Simulation summary

Compound & Symmetry & Case & Theory & Remark & Result \\
\hline
Hf2SnSiO8 & I-4m2 & -2% biaxial strain in the (100) plane & SevenNet-l3i5 (machine-learned potential) & - & energy relative to the unstrained cell 13.96 meV/atom; mean in-plane stress, positive in tension -9.472 GPa \\
ordered Cd$_{0.1}$Zn$_{0.9}$ & Amm2, orthorhombic & (001) biaxial strain, ε$_{∥}$ = +1.5%, ε$_{⊥}$ = 0 & SevenNet-0 (machine-learned potential) & doubtful: it relaxed to a cell whose proportions differ from the given one's by over 8% & energy relative to the unstrained cell 3.034 meV/atom; mean in-plane stress, positive in tension 1.910 GPa \\
ScInAl$_{2}$O$_{6}$ & R3, rhombohedral & -4.5% uniaxial deformation along [0001], cell otherwise fixed & SevenNet-0 (machine-learned potential) & - & energy relative to the unstrained cell 15.47 meV/atom; uniaxial stress, positive in tension -10.96 GPa \\
CdHgZn6S8 & P3m1 & +6.75% shear strain between [11-20] and [1-100] & PET-OMAD-S (machine-learned potential) & - & energy relative to the unstrained cell 7.651 meV/atom; shear stress 1.767 GPa \\
CsGaS$_{2}$-mC16 & - & uniaxially strained by -1% along [010] & PBE & - & energy relative to the unstrained cell 0.240 meV/atom; uniaxial stress, positive in tension -0.150 GPa \\
WSSe & Pm, monoclinic & ε$_{biax}$ = -3.6% in the (001) plane & GFN1-xTB (tight binding) & - & energy relative to the unstrained cell 34.24 meV/atom; mean in-plane stress, positive in tension -9.154 GPa \\
Fe$_{5}$Co$_{4}$Pd & P4/mmm, tetragonal & ε$_{biax}$ = -1% in the (001) plane & EAM (force field) & doubtful: it relaxed to a cell whose proportions differ from the given one's by over 8% & energy relative to the unstrained cell 0.690 meV/atom; mean in-plane stress, positive in tension -0.885 GPa \\
Ba2SrTi3O9 & Amm2 & +0.8% biaxial strain in the (001) plane & PBEsol & - & energy relative to the unstrained cell 1.557 meV/atom; mean in-plane stress, positive in tension 2.785 GPa \\